First-principles data

crystal  space group  case  method  remark  result
tellurobismuthite (bismuth telluride)  -  W-on-Bi substitution  r2SCAN+rVV10 with HSE06 band edges  spin-orbit coupling matters here, and is left out; less sure for a partly filled d or f shell; a charge may not be stable; this method missed its lab check  (+3/+2) defect level above the top of the valence band 0.11 eV; (+3/+2) defect level below the bottom of the conduction band 0.74 eV; (+2/+1) defect level above the top of the valence band 0.13 eV; (+2/+1) defect level below the bottom of the conduction band 0.72 eV; (+1/0) defect level above the top of the valence band 0.27 eV; (+1/0) defect level below the bottom of the conduction band 0.57 eV
zirconia  Pca21  Rh-on-Zr substitution  DD-RSH-CAM  less sure for a partly filled d or f shell; an unsure finite-size correction; a charge may not be stable  (-4/-5) defect level above the top of the valence band 5.52 eV; (-4/-5) defect level below the bottom of the conduction band 0.96 eV
MgO  Fm-3m  Sc on Mg's site next to a vacancy of Mg, in its lowest form at each charge  HSEsol  not checked against measurements  (+1/0) defect level above the top of the valence band 0.34 eV; pressure coefficient of ε(+1/0) − E_V -2 meV/GPa; pressure coefficient of the depth of the (+1/0) charge transition level below the conduction band edge 66 meV/GPa
zinc-blende ZnS  F-43m  P on S's site, net spin 0 μB at charge +3 and 1 μB at charge +2  hybrid DFT (HSE06)  it has rearranged away from the named sites; one charge is never the lowest (negative U)  (+3/+2) defect level above the top of the valence band 0.10 eV; (+3/+2) defect level below the bottom of the conduction band 3.28 eV
amorphous Al3O3N with one added Ca atom  -  most stable site in each amorphous cell, cell-averaged  DFT (r2SCAN)  not checked against measurements; a learned potential made the glass; a charge between them is left out, as it didn't stay on the guest  (+2/0) defect level above the top of the valence band 2.79 eV
zinc blende aluminum antimonide  -  Pt-on-Al substitution  r2SCAN+rVV10 with HSE06 band edges  spin-orbit coupling matters here, and is left out; less sure for a partly filled d or f shell  (+1/0) defect level above the top of the valence band 0.42 eV; (+1/0) defect level below the bottom of the conduction band 1.34 eV; (0/-1) defect level above the top of the valence band 0.84 eV; (0/-1) defect level below the bottom of the conduction band 0.92 eV; (-1/-2) defect level above the top of the valence band 1.34 eV; (-1/-2) defect level below the bottom of the conduction band 0.41 eV
zinc-blende GaAs  F-43m  As on Ga's site next to B on Ga's site, in its lowest form at each charge  DD-r2SCAN  -  (+1/0) defect level above the top of the valence band 0.74 eV; pressure coefficient of ε(+1/0) − E_V 9 meV/GPa; pressure coefficient of the depth of the (+1/0) charge transition level below the conduction band edge 105 meV/GPa
monoclinic hafnium oxide  -  La–C complex (La_Hf–C_O), 4-fold Hf-coordinated O site, mean distance 2.20 Å, total magnetic moment 1 μB for q = -2 and 0 μB for q = -3, metastable configuration for q = -3  HISS  the pair isn't bound at some charges; this method missed its lab check  (-2/-3) defect level above the top of the valence band 4.70 eV; (-2/-3) defect level below the bottom of the conduction band 1.87 eV
wurtzite beryllium oxide  P63mc  O vacancy, spin-polarized, total moment 1 μB at charge state -1 and 0 μB at charge state -2  DFT (r2SCAN)  one charge is never the lowest (negative U); this method missed its lab check  (-1/-2) defect level above the top of the valence band 7.58 eV; (-1/-2) defect level below the bottom of the conduction band 0.98 eV
diamond-cubic Ge  Fd-3m  B on Ge's site next to a vacancy of Ge, net spin 1 μB at charge 0 and 0 μB at charge -1  hybrid DFT (HSE06)  the spin is unsure; the pair isn't bound at some charges  (0/-1) defect level above the top of the valence band 0.15 eV; (0/-1) defect level below the bottom of the conduction band 0.64 eV
ordered Mg0.125Zn0.875Se  F-43m  Ta-on-Zn substitution, chemically ordered alloy, 4b site, 4 Se neighbors, mean bond length 2.47 Å  DD-RSH-CAM  spin-orbit coupling matters here, and is left out; less sure for a partly filled d or f shell  (+3/+2) defect level above the top of the valence band 0.62 eV; (+3/+2) defect level below the bottom of the conduction band 2.58 eV; (+2/+1) defect level above the top of the valence band 1.13 eV; (+2/+1) defect level below the bottom of the conduction band 2.07 eV; (+1/0) defect level above the top of the valence band 2.91 eV; (+1/0) defect level below the bottom of the conduction band 0.29 eV
3C-SiC  F-43m  Zn on Si's site, net spin 3 μB at charge +1 and 2 μB at charge 0  hybrid DFT (HSE06)  -  (+1/0) defect level above the top of the valence band 0.35 eV; (+1/0) defect level below the bottom of the conduction band 1.88 eV
Ga on In's site beside a vacancy of Se in free-standing monolayer InSe  -  -  rev-vdW-DF2  such values missed their lab check  (0/-1) defect level above the top of the valence band 1.72 eV; (0/-1) defect level below the bottom of the conduction band -0.25 eV; Fermi-level position of the 0/-1 charge-state transition, with the vacuum level as zero -4.44 eV; (-1/-2) defect level above the top of the valence band 2.33 eV; (-1/-2) defect level below the bottom of the conduction band -0.87 eV; Fermi-level position of the -1/-2 charge-state transition, with the vacuum level as zero -3.83 eV
zinc blende Si0.5Ge0.5  -  vacancy–Sb complex (V_Si–Sb_Si), ordered compound, not a random alloy, M_tot(q = -1) = 2 μB, M_tot(q = -2) = 1 μB  HISS  the same atoms are lower as another defect; the spin is unsure; it has rearranged away from the named sites; this method missed its lab check  (-1/-2) defect level above the top of the valence band 0.67 eV; (-1/-2) defect level below the bottom of the conduction band 0.68 eV
InGaZnO4  P2/m  Hf on In's site next to a vacancy of Ga, with its cations ordered, on the In site with 6 O neighbours at a mean 2.19 Å, net spin 1 μB at charge +1 and 2 μB at charge 0, in a metastable form at charge +1  HISS  may be a broken-symmetry spin state; one charge is never the lowest (negative U); this method missed its lab check  (+1/0) defect level above the top of the valence band 0.92 eV; (+1/0) defect level below the bottom of the conduction band 3.12 eV
rhombohedral perovskite lanthanum aluminate  -  As in an interstitial position  G0W0@r2SCAN + r2SCAN relaxation energies  a lower state may be missing; r2SCAN misplaces the host's 4f levels; the host's gap may be too narrow; not converged with the cell's size; not checked against measurements  (+3/+1) defect level above the top of the valence band 2.69 eV